Q: What does harmonic transition-state theory on rev-vdW-DF2 give for the reaction MoH2* + H* → MoH* + H2* on Mo(110) (remark: this method missed its lab check on barriers; only an estimate, as no saddle converged)?
A: The log10 of the forward rate constant in s⁻¹ at 200 °C, per site at unit coverages is 1.4, the log10 of the forward rate constant in s⁻¹ at 300 °C, per site at unit coverages is 3.6, the log10 of the forward rate constant in s⁻¹ at 400 °C, per site at unit coverages is 5.2 and the common logarithm of the rate constant of the back reaction in s⁻¹ per site, at 300 °C and unit coverages is 11.8.